Simulation summary

1. Ru(0001) surface with a 1/4 ML p(2×2) oxygen adlayer in hcp hollow sites, surface Ru atom (bonded to H, O and 9 Ru; 1.1 Å below the adsorbate-free surface's top heavy atom; one of 3 alike) beside reacted SiHMe3 (split into C3H9Si (on O) and H (on Ru)), adsorbate coverage of 0.99 per nm²: RPBE ΔSCF on r2SCAN+rVV10 geometries (remark: its lab check passed, but had no case like this; other products may be lower) Ru 3d5/2 BE (vs. E_F, one-point calibration to experiment) 280.05 eV, Ru 3d5/2 BE shift from the substrate signal 0.06 eV